First-principles data

Calculations on TaCo2B4 (Immm) with PBEsol+DMFT yield a long-time d-shell moment in the paramagnet (maximum over sites) of 0.101 μB and a maximum instantaneous local moment of a d shell of 1.413 μB.
Calculations on TaWMo2 (Immm) with PBEsol+DMFT yield a long-time d-shell moment in the paramagnet (maximum over sites) of 0.000 μB, a maximum instantaneous local moment of a d shell of 1.736 μB and a QP mass enhancement of 1.052.
With PBEsol+DMFT, we obtain for aluminum at the iron position in FeGa5 (I4/mcm) (1 in 8) a long-time d-shell moment in the paramagnet (maximum over sites) of 0.746 μB and a maximum instantaneous local moment of a d shell of 1.830 μB.
Calculations on Cs2V5O13 (I4mm) with PBEsol+DMFT yield a long-time d-shell moment in the paramagnet (maximum over sites) of 0.837 μB and a maximum instantaneous local moment of a d shell of 1.614 μB.